DFT (PBEsol) run on tetragonal BaSrZr₂O₆ in P4/mmm, uniaxially strained by +1.6% along [100], zero transverse strain finished: mean distance to the nearest neighbour = 2.251 Å, shortest distance from O to its first shell of neighbours = 2.053 Å, longest distance from O to its first shell of neighbours = 2.112 Å
DFT (PBEsol) run on monoclinic CoNiGeSi in Pm, +6.75% shear deformation between [001] and [010] finished: mean distance to the nearest neighbour = 2.277 Å, shortest distance from Si to its first shell of neighbours = 2.241 Å, longest distance from Si to its first shell of neighbours = 2.869 Å
DFT (PBEsol) run on hexagonal TaFeGe in P6̄2m, keeping the CrFeGe lattice finished: mean distance to the nearest neighbour = 2.376 Å, mean distance from the Ta site to its 11 nearest neighbours = 2.639 Å
PBE+D3(BJ) run on monoclinic BiTeI in P2₁/c, keeping the AuTeI lattice finished: mean distance to the nearest neighbour = 2.953 Å, mean distance from the Bi site to its 4 nearest neighbours = 3.029 Å
DFT (PBEsol) run on K2HgAs in P63/mmc, +2% biaxial strain in the (10-10) plane, other dimensions held finished: mean distance to the nearest neighbour = 3.218 Å, shortest distance from K to its first shell of neighbours = 3.464 Å, longest distance from K to its first shell of neighbours = 3.619 Å
DFT (PBE) run on tetragonal WO₂ in P4₂/mnm, keeping the CrO₂ lattice finished: mean distance to the nearest neighbour = 1.859 Å, mean distance from the W site to its 6 nearest neighbours = 1.918 Å
DFT (PBEsol) run on rhombohedral Hf₂Zr₃C₅ in R3̄m, uniaxially strained by -1.5% along [11̄00], zero transverse strain finished: mean distance to the nearest neighbour = 2.294 Å, shortest distance from C to its first shell of neighbours = 2.286 Å, longest distance from C to its first shell of neighbours = 2.327 Å
DFT (PBEsol) run on tetragonal ZrVN₂ in P4/mmm, uniaxially strained by +2.25% along [110], zero transverse strain finished: mean distance to the nearest neighbour = 2.180 Å, shortest distance from V to its first shell of neighbours = 2.180 Å, longest distance from V to its first shell of neighbours = 2.229 Å
DFT (PBE) run on SnMoSe₄, atomically thin sheet, +2.4% in-plane uniaxial strain perpendicular to the shortest lattice vector, other dimensions fixed finished: mean distance to the nearest neighbour = 2.598 Å, height between the outermost atoms = 3.354 Å, shortest distance from Se to its first shell of neighbours = 2.527 Å, longest distance from Se to its first shell of neighbours = 2.895 Å
rev-vdW-DF2 run on AuBiNH in R3m, on the lattice of AgBiNH finished: mean distance to the nearest neighbour = 2.103 Å, mean distance from the Au site to its 3 nearest neighbours = 1.948 Å
DFT (PBEsol) run on tetragonal YPtZn in I4mm, +0.75% shear deformation between [001] and [100] finished: mean distance to the nearest neighbour = 2.785 Å, shortest distance from Y to its first shell of neighbours = 2.820 Å, longest distance from Y to its first shell of neighbours = 3.014 Å
rev-vdW-DF2 run on monoclinic FeCl₂ in C2/m, keeping the CuCl₂ lattice finished: mean distance to the nearest neighbour = 2.404 Å, mean distance from the Fe site to its 4 nearest neighbours = 2.404 Å
DFT (PBE) run on tetragonal In₄GaBi₅ in I4̄m2, keeping the In₄GaSb₅ lattice finished: mean distance to the nearest neighbour = 2.827 Å, mean distance from the Bi site to its 4 nearest neighbours = 2.840 Å
r2SCAN meta-GGA run on cubic TlCaBr₃ in Pm3̄m, keeping the CsCaBr₃ lattice finished: mean distance to the nearest neighbour = 3.094 Å, mean distance from the Tl site to its 12 nearest neighbours = 4.041 Å
DFT (PBEsol) run on HfSnSe₂Te₂, atomically thin sheet, -1% in-plane biaxial strain finished: mean distance to the nearest neighbour = 2.719 Å, height between the outermost atoms = 3.436 Å, shortest distance from Te to its first shell of neighbours = 2.894 Å, longest distance from Te to its first shell of neighbours = 2.941 Å
DFT (PBEsol) run on cubic TiRu in Pm3̄m, keeping the ZrRu lattice finished: mean distance to the nearest neighbour = 2.799 Å, mean distance from the Ti site to its 8 nearest neighbours = 2.799 Å
DFT (PBEsol) run on tetragonal Mo₅RuAl₂ in P4̄m2, (110) plane strained biaxially by +1.6%, remaining dimensions unchanged finished: mean distance to the nearest neighbour = 2.536 Å, shortest distance from Al to its first shell of neighbours = 2.740 Å, longest distance from Al to its first shell of neighbours = 2.799 Å
DFT (PBE) run on SnTaSe4, sheet finished: mean distance to the nearest neighbour = 2.634 Å, height between the outermost atoms = 3.133 Å, lattice constant a = 3.688 Å, lattice constant b = 6.824 Å, mean distance from the Sn site to its 6 nearest neighbours = 2.786 Å
DFT (PBEsol) run on orthorhombic NiGe in Pnma, +1.12% shear deformation between [100] and [010] finished: mean distance to the nearest neighbour = 2.324 Å, shortest distance from Ni to its first shell of neighbours = 2.324 Å, longest distance from Ni to its first shell of neighbours = 2.769 Å
PBE+D3(BJ) run on hexagonal SnCdTe₂ in P6̄m2, keeping the SnZnTe₂ lattice finished: mean distance to the nearest neighbour = 2.856 Å, mean distance from the Cd site to its 3 nearest neighbours = 2.755 Å
DFT (PBEsol) run on orthorhombic MgFeF₄ in Cmmm, uniaxially strained by -2.25% along [001], zero transverse strain finished: mean distance to the nearest neighbour = 1.982 Å, shortest distance from Fe to its first shell of neighbours = 2.035 Å, longest distance from Fe to its first shell of neighbours = 2.073 Å
DFT (PBE) run on PbSiC2 in I-42d, on the lattice of SnSiC2 finished: mean distance to the nearest neighbour = 1.965 Å, mean distance from the Pb site to its 4 nearest neighbours = 2.250 Å
DFT (PBEsol) run on monoclinic PtNi₂PdGe₂Si₂ in Pm, keeping the PtCoNi₂Ge₂Si₂ lattice finished: mean distance to the nearest neighbour = 2.312 Å, mean distance from the Pd site to its 10 nearest neighbours = 2.609 Å
DFT (PBE) run on C, atomically thin sheet, +4.8% in-plane biaxial strain finished: mean distance to the nearest neighbour = 1.492 Å, height between the outermost atoms = 0.000 Å, shortest distance from C to its first shell of neighbours = 1.492 Å, longest distance from C to its first shell of neighbours = 1.492 Å